rev-vdW-DF2//r²SCAN+rVV10 run on bare Mo(110) slab, reaction Mo(cht)(CO)3 → Mo(cht)(CO)2* + CO* (Mo(cht)(CO)3 = tricarbonyl(cycloheptatriene)molybdenum) at a full inhibitor layer of (dimethylamino)trimethylsilane (bound by SiMe3(NMe2) → SiC5H14N* + ½ H2; 2.0 per nm²), less one molecule per cell,, 1.54 nm² cell (remark: not checked against measurements) finished: energy of the adsorbed products relative to the separated reactants = -5.30 eV
optB88-vdW//rev-vdW-DF2 run on dissociation of SiI2N(C(CH3)(NCH3))(CH3)* into Me-amd* and SiI2* on Si-terminated CoSi2(111), Me-amd: N,N'-dimethylacetamidinate (remark: not checked against measurements) finished: reaction energy E_rxn, non-interacting separate adsorbates = 0.29 eV
rev-vdW-DF2//r²SCAN+rVV10 run on bare Cu(111), reaction [CHO2]* + HfCp(NMe2)3 → NMe2* + [CHO2]Hf(C5H5)(NMe2)2* (HfCp(NMe2)3 = (cyclopentadienyl)tris(dimethylamido)hafnium) at a full inhibitor layer of HCOOH (bound by HCOOH → CHO2* + ½ H2; 6.7 per nm²), less one molecule per cell,, 1.48 nm² cell (remark: not checked against measurements) finished: energy of the adsorbed products relative to the separated reactants = -1.15 eV
r²SCAN on r²SCAN+rVV10 geometries run on amorphous SiO2 (OH/Si = 1/6, modeled as Si36O75H6), reaction Si-OH + HCl → Si-Cl + H2O of one molecule with one Si-OH bond, at one 1.62 Å bond picked for a low product, with the attacked Si bonded to 4 O, and the leaving O to 1 H and 1 Si at an angle of 124° to the bond (remark: the same calculation in r2SCAN+rVV10 missed its lab check on reaction energies; the glass is a bond-switching model) finished: E(reacted glass) + E(gas-phase by-product) − E(pristine glass) − E(gas-phase reactant) = 0.21 eV
r²SCAN+rVV10//rev-vdW-DF2 run on H-transfer step from adsorbed NH2N to the W(110) surface, NH2N* → NHN* + H* (remark: not checked against measurements) finished: reaction energy E_rxn, non-interacting separate adsorbates = -0.77 eV
PBE0-D3(BJ) on r²SCAN+rVV10 geometries run on CH2-bridged OSG (SiCOH) with CH2 at 25% of the bridging sites (modeled as Si32C16O48H32), reaction Si-C + HF → Si-F + H-C of one molecule with one Si-C bond, at one 1.85 Å bond picked as typical, with the attacked Si bonded to 2 O and 2 C, and the leaving C to 2 H and 2 Si at angles of 105°, 109° and 118° to the bond (remark: the same calculation in r2SCAN+rVV10 missed its lab check on reaction energies; the glass is a bond-switching model) finished: product-state energy with the free molecule plus empty glass as the zero of energy (negative = more stable) = -0.58 eV
ωB97M-V//r²SCAN+rVV10 run on amorphous SiO2 with 4.1 OH per nm², reaction O-H* + MoO2Cl2 → O-MoO2Cl* + HCl at a full inhibitor layer of 1,3-dimethylimidazol-2-ylidene (bound by IMe + H* → C5H9N2*; 0.7 per nm²), 1.45 nm² cell (remark: not checked against measurements; includes a rearrangement of the surface; one patch of a glass that a learned potential made; the slab has a lower form) finished: ΔE_r for non-interacting reactants going to non-interacting products = -0.09 eV
optB88-vdW//rev-vdW-DF2 run on *CCH2CH2CCCH2CHC + *O → *CCH2CH2CCCHCHC + *OH on Ir(111) (remark: not checked against measurements) finished: reaction energy E_rxn, non-interacting separate adsorbates = 0.27 eV
RPBE//rev-vdW-DF2 run on decomposition of adsorbed CH2NH2 to adsorbed CH2 and adsorbed NH2 on the Ru(10-11) surface (remark: not checked against measurements) finished: reaction energy E_rxn, non-interacting separate adsorbates = -0.67 eV
optB88-vdW//rev-vdW-DF2 run on reaction TiF4* + Si* → TiF3* + SiF* on Si-terminated C54-TiSi2(111) precovered with 8.8 Si per nm², 1.36 nm² cell (remark: this method puts whole depositions too far uphill) finished: reaction energy E_rxn, non-interacting separate adsorbates = -0.12 eV
optB88-vdW//r²SCAN+rVV10 run on a-TiO2 with a surface OH coverage of 4.1 per nm², reaction [C4H9S]* + MoO2Cl2 → Cl* + [C4H9S]MoO2Cl at a full inhibitor layer of butanethiol (bound by BuSH + OH* → C4H9S* + H2O; 2.7 per nm²), less one molecule per cell,, 1.46 nm² cell (remark: not checked against measurements; one patch of a glass that a learned potential made) finished: ΔE_r for non-interacting reactants going to non-interacting products = 0.08 eV
rev-vdW-DF2 run on the reaction Rh(CH3CH(CH2)CH3)F3* → RhF3* + CH3CH(CH2)CH3* on Al/Rh-terminated RhAl(110) (remark: this method puts whole depositions too far uphill) finished: reaction energy E_rxn, non-interacting separate adsorbates = 1.16 eV
r²SCAN+rVV10//rev-vdW-DF2 run on elementary step CCHCHCHCHC* + * → CHCHCHC* + CHC* on Si-terminated Mo3Si(110) (remark: not checked against measurements) finished: reaction energy E_rxn, non-interacting separate adsorbates = 0.23 eV
RPBE//rev-vdW-DF2 run on SiF3I* -> SiF2I* + F* on IrSi(011) with Si termination, in the b < a < c setting (remark: not checked against measurements) finished: reaction energy E_rxn, non-interacting separate adsorbates = -1.36 eV
r²SCAN+rVV10//rev-vdW-DF2 run on the reaction Mo(NH2)(HI)* → Mo(NH2)* + HI* on Mo/N-terminated β-Mo2N(001) (remark: this method puts whole depositions too far uphill) finished: reaction energy E_rxn, non-interacting separate adsorbates = 0.12 eV
RPBE//r²SCAN+rVV10 run on bare GaN(10-10), etch step PF3(g) → F (on 1 Ga) + PF2 (on 1 Ga and 1 N) (PF3 breaking its P-F bond), 0.99 nm² cell (remark: not checked against measurements) finished: reaction energy from separated reactants to product = -1.13 eV
RPBE//rev-vdW-DF2 run on the reaction SiCl4* → SiCl3* + Cl* on Si-terminated tetragonal MoSi2(112) precovered with 3.2 CH per nm², 1.24 nm² cell (remark: not checked against measurements) finished: reaction energy E_rxn, non-interacting separate adsorbates = -1.68 eV
rev-vdW-DF2 run on breakup of adsorbed Al(CH3CH(CH2)CH3)Cl into surface-bound AlCl and CH3CH(CH2)CH3 fragments on the Al/Ir-terminated (110) face of IrAl (remark: this method puts whole depositions too far uphill) finished: reaction energy E_rxn, non-interacting separate adsorbates = -0.21 eV
rev-vdW-DF2//r²SCAN+rVV10 run on otherwise clean Ge(001)-2×1 with its in-plane lattice constant strained by −3.0%, reaction Cl* + H* → HCl(g) (recombinative desorption) at the two atoms of one dimer (Ge-Cl and Ge-H), 2.41 nm² cell (remark: not checked against measurements) finished: reaction energy to the separated products = 1.55 eV, reaction energy with products still adsorbed = 1.30 eV, desorption energy of the gas-phase product = 0.25 eV
r²SCAN+rVV10//rev-vdW-DF2 run on reaction CH2NH* → CH2* + NH* on Ni-terminated δ-Ni2Si(100) (axes b < a < c) (remark: not checked against measurements) finished: reaction energy E_rxn, non-interacting separate adsorbates = 0.20 eV
ωB97M-V//r²SCAN+rVV10 run on a-HfO2 with a surface OH coverage of 6.7 per nm², reaction O-H* + HfCp(NMe2)3 → O-Hf(C5H5)(NMe2)2* + HNMe2 (HfCp(NMe2)3 = (cyclopentadienyl)tris(dimethylamido)hafnium) at a full inhibitor layer of butylphosphonic acid (bound by BuPO3H2 + OH* → PC4H10O3* + H2O; 3.3 per nm²), less one molecule per cell,, 1.19 nm² cell (remark: not checked against measurements; one patch of a glass that a learned potential made) finished: energy of the adsorbed products relative to the separated reactants = -1.48 eV, ΔE_r for non-interacting reactants going to non-interacting products = -1.51 eV
r²SCAN+rVV10//rev-vdW-DF2 run on the reaction AlH(EtCp)* → AlH* + (EtCp)* on Al/Co-terminated CoAl(110) (remark: this method puts whole depositions too far uphill; the slab's lower magnetic state isn't used) finished: reaction energy E_rxn, non-interacting separate adsorbates = 0.24 eV
rev-vdW-DF2 run on elementary step SiCl3OCH3* + * → CH3O* + SiCl3* on Si-terminated NbSi2(10-12) (remark: not checked against measurements) finished: reaction energy E_rxn, non-interacting separate adsorbates = -0.88 eV
rev-vdW-DF2//r²SCAN+rVV10 run on N-adatom 2×2 surface of Al0.25Ga0.75N(0001), covered with H, reaction Mg(C5H5)2(g) + H* → MgC5H5* + C5H6(g) (exchange with a surface group; the molecule's C atom bonds to the surface group's H atom, and the rest of the molecule stays on the surface) at a surface N adatom, 1.04 nm² cell (remark: not checked against measurements; one random arrangement of the alloy) finished: energy change on going from the separated reactants to the separated products = 0.55 eV, reaction energy to the adsorbed product state, referenced to the separated reactants, before desorption = 0.01 eV, desorption energy of the gas-phase product = 0.54 eV